Simulation summary

With r2SCAN+rVV10, we obtain for YbCaAsBr [R3m] a permittivity at 633 nm (ε1) of 6.4 and a permittivity at 633 nm (ε2) of 1.4.

Calculations on TaTl₅S₄Cl₂ [Amm2] with r2SCAN+rVV10 yield an energy above hull of 49 meV/atom, a cohesive energy of 3.80 eV/atom, a density of 6.32 g/cm³ and a formation energy with spin-orbit coupling of -0.814 eV/atom.

Calculations on Er₂TbRb₃S₆ [C2/m] with r2SCAN+rVV10 yield an electron mass (along a) of 0.48 m_e, an electron mass (along b) of 0.48 m_e and an electron mass (normal to the ab plane) of 0.66 m_e.

With r²SCAN, we obtain for Nb₄TaSc [P1̄] an interband ε2 (0.5 eV) of 119, an interband ε2 (0.75 eV) of 74, an interband ε2 (1 eV) of 54, an interband ε2 (1.25 eV) of 40, an interband ε2 (1.5 eV) of 33 and an interband ε2 (2 eV) of 18.

With r²SCAN, we obtain for Rh₂GeAs [P2₁/m] a volume of 15.3 Å³/atom.

Calculations on Ga₂Ni₉V [P4/mmm] with r²SCAN yield a magnetisation of 0.074 T and a spin polarisation at Fermi level of -72 %.

With r²SCAN, we obtain for Pd₈Ge₂S [C2/m] a states at the Fermi level per eV per atom of its element (Pd 4d) of 0.27, a states at the Fermi level per eV per atom of its element (Ge 4s) of 0.056, a states at the Fermi level per eV per atom of its element (Ge 4p) of 0.31 and a states at the Fermi level per eV per atom of its element (S 3p) of 0.45.

Calculations on AlFeRh₂ [Fm3̄m] with r²SCAN yield a states at the Fermi level per eV per atom of its element (Rh 4d) of 0.95, a states at the Fermi level per eV per atom of its element (Fe 3d) of 1.58 and a states at the Fermi level per eV per atom of its element (Al 3p) of 0.18.

With r2SCAN+U, we obtain for TaMnCa₂O₆ [P2₁/c] an electrons per atom (filled shells, Mn 3d) of 4.9, a band centre from the valence band top (filled shells, Mn 3d) of -4.23 eV, an electrons per atom (filled shells, Ta 5d) of 2.4, a band centre from the valence band top (filled shells, Ta 5d) of -5.07 eV, an electrons per atom (filled shells, O 2p) of 5.1 and a band centre from the valence band top (filled shells, O 2p) of -3.62 eV.

With r²SCAN, we obtain for GaBaPO [P3m1] a nearest neighbours (Ga–O) of 1.86 Å, a nearest neighbours (Ga–P) of 2.46 Å and a nearest neighbours (Ba–O) of 2.53 Å.

With r²SCAN, we obtain for GdBaO₃ [Imma] a log moment slope with log volume of 0.24 and a hydrostatic bulk modulus of 103 GPa.

With r2SCAN+U, we obtain for Rh₄Mn₃LaO₁₂ [Im3̄] a gap slope with pressure of 13.0 meV/GPa, a calculated gap slope with log volume of -2.93 eV, a calculated least direct gap slope with log volume of -2.80 eV, a log moment slope with log volume of 0.35 and a hydrostatic bulk modulus of 226 GPa.

With r²SCAN, we obtain for Ga₂Nb₂Hf [P4/mbm] a shear modulus of 107 GPa, a Young's modulus of 262 GPa, a Poisson ratio of 0.23, a density of 9.61 g/cm³, a hydrostatic bulk modulus of 161 GPa and a universal anisotropy index of 0.17.

With r2SCAN+rVV10, we obtain for In₄Sb₃Se [I4̄2m] a states at the Fermi level of 0.26 per eV per atom.

With r²SCAN, we obtain for NbTa₄Ti [P3̄m1] a bulk modulus of 175 GPa.

With r²SCAN, we obtain for PtZr₃P [Cmcm] an elastic constant (C44) of 63.0 GPa, an elastic constant (C55) of 66.2 GPa and an elastic constant (C66) of 78.4 GPa.

With r²SCAN, we obtain for MoScLaO₆ [P312] a bulk over shear modulus of 2.68, a longitudinal sound speed of 6.39 km/s, a transverse sound speed of 3.19 km/s, a mean sound speed of 3.58 km/s, a Debye temperature of 444 K and a minimum lattice thermal conductivity of 1.2 W/(m K).

Calculations on In₂PdZr [Cmcm] with r²SCAN yield a states at the Fermi level of 0.61 per eV per atom.

With r²SCAN, we obtain for Au₄Mn₃ [I4/mmm] a net magnetic moment of 0.00 μB/atom.

Calculations on C12H12Cl2CoN2 [P-1] with r2SCAN+rVV10 yield a nearest neighbours (H–C) of 1.08 Å, a nearest neighbours (N–C) of 1.34 Å, a nearest neighbours (C–C) of 1.38 Å, a nearest neighbours (N–Co) of 1.99 Å and a nearest neighbours (Co–Cl) of 2.22 Å.

Calculations on MnLiNaTe₂ [P3m1] with r2SCAN+rVV10 yield an electrons per atom (filled shells, Mn 3d) of 5.4, a band centre from the valence band top (filled shells, Mn 3d) of -3.07 eV, an electrons per atom (filled shells, Te 5s) of 1.8, a band centre from the valence band top (filled shells, Te 5s) of -10.41 eV, an electrons per atom (filled shells, Te 5p) of 5.2 and a band centre from the valence band top (filled shells, Te 5p) of -1.88 eV.

With r2SCAN+U, we obtain for CuAgSr₂F₈ [P1̄] a field gradient Vzz (Cu) of -15.2 ×10²¹ V/m², a field gradient's asymmetry (Cu) of 0.11, a quadrupole coupling size (Cu) of 81.0 MHz and a highest NQR line (Cu) of 40.6 MHz.

With r2SCAN+U, we obtain for WOF₃ [P2₁2₁2₁] a largest spin moment within a sphere of 0.42 μB, a mean spin splitting in the top 1 eV of filled states of 0.001 eV, a mean spin splitting in the bottom 1 eV of empty states of 0.004 eV and a best other order less best altermagnet of 1.6 meV per magnetic atom.

Calculations on CuNi₂Fe₂ [C2/m] with r²SCAN yield an elastic constant (C46) of -5.7 GPa.